Simulation summary

Task: estimate the MACE-MPA-0 (machine-learned potential) result for TiBi2ScO6 (#146) (remark: doubtful: it relaxed to a cell whose proportions differ from the given one's by over 8%).
Answer: lowest optical phonon at the zone centre (negative if imaginary) 55.61 cm⁻¹